Computed values

K2PbIn2O6 [C2/m], temperature: 900, bands: hse06, doping: 19
functional: Boltzmann transport at a constant relaxation time (r2SCAN's bands fitted to HSE06's, with spin-orbit coupling)
S (p = 10¹⁹ cm⁻³, T = 900 K, constant τ): 707 μV K⁻¹
hole conductivity effective mass at 900 K and a carrier concentration of 10¹⁹ cm⁻³: 5.53 mₑ
hole Fermi-surface complexity factor (carrier density 10¹⁹ cm⁻³, T = 900 K): 1.8
maximum p-type power factor at 900 K (τ = 10 fs): 47.5 μW/(cm K²)
p-type PF_max (best axis, 900 K, τ = 10 fs): 68.1 μW/(cm K²)
ratio of the maximum p-type power factor along the best axis to the worst-axis power factor at the same carrier concentration and 900 K: 9.1

BaCuCl3 [P21/c], temperature: 900, bands: hse06, doping: 19
functional: Boltzmann transport at a constant relaxation time (r2SCAN's bands fitted to HSE06's, with spin-orbit coupling)
S (p = 10¹⁹ cm⁻³, T = 900 K, constant τ): 605 μV K⁻¹
hole conductivity effective mass at 900 K and a carrier concentration of 10¹⁹ cm⁻³: 26.97 mₑ
hole Fermi-surface complexity factor (carrier density 10¹⁹ cm⁻³, T = 900 K): 0.1
maximum p-type power factor at 900 K (τ = 10 fs): 3.9 μW/(cm K²)
p-type PF_max (best axis, 900 K, τ = 10 fs): 4.9 μW/(cm K²)
ratio of the maximum p-type power factor along the best axis to the worst-axis power factor at the same carrier concentration and 900 K: 2.3

Zn4(P2S6)3 [C2/m], temperature: 900, bands: hse06, doping: 19
functional: Boltzmann transport at a constant relaxation time (r2SCAN's bands fitted to HSE06's, with spin-orbit coupling)
S (p = 10¹⁹ cm⁻³, T = 900 K, constant τ): 502 μV K⁻¹
hole conductivity effective mass at 900 K and a carrier concentration of 10¹⁹ cm⁻³: 2.66 mₑ
hole Fermi-surface complexity factor (carrier density 10¹⁹ cm⁻³, T = 900 K): 0.5
maximum p-type power factor at 900 K (τ = 10 fs): 12.9 μW/(cm K²)
p-type PF_max (best axis, 900 K, τ = 10 fs): 30.8 μW/(cm K²)
ratio of the maximum p-type power factor along the best axis to the worst-axis power factor at the same carrier concentration and 900 K: 9.0